Rb2Pd3Se4 (Fddd); AM05 (remark: doubtful: it includes the strain energy of another functional's geometry); E_f -0.74 eV per atom
Cs2LiLaI6 (Fm-3m); GGA-PBEsol; E_f -1.67 eV per atom
orthorhombic zirconium selenide ZrSe2 (No. 29); LDA (remark: doubtful: it includes the strain energy of another functional's geometry); E_f -1.25 eV per atom
trigonal Ca3P2As4Cl4 (No. 156); rev-vdW-DF2; E_f -0.81 eV per atom
cubic NbMo intermetallic (No. 221); rSCAN; E_f -0.14 eV per atom
trigonal aluminum indium nitride Al5InN6 (No. 164); PET-OMAD-S (machine-learned potential); E_f -1.06 eV per atom
triclinic Co4TiSiO8 (No. 1); PBE+U; E_f -2.17 eV per atom
SiC (P63/mmc); GGA-PBEsol; E_f 0.44 eV per atom; vs experiment: SiC (β, cubic, F-43m): formation enthalpy -65.3 kJ/mol (298 K)
MgSiN2 (R-3m); SevenNet-0+D3(BJ) (machine-learned potential); E_f -1.15 eV per atom
cubic lanthanum gold arsenide La3Au3As4 (No. 220); r²SCAN; E_f -1.07 eV per atom
wurtzite InN; MS2; E_f 0.05 eV per atom; vs experiment: formation enthalpy -21 kJ/mol (wurtzite, 298 K)
monoclinic chromium rhenium germanide CrRe7Ge14 (No. 8); GGA-PBE; E_f 0.03 eV per atom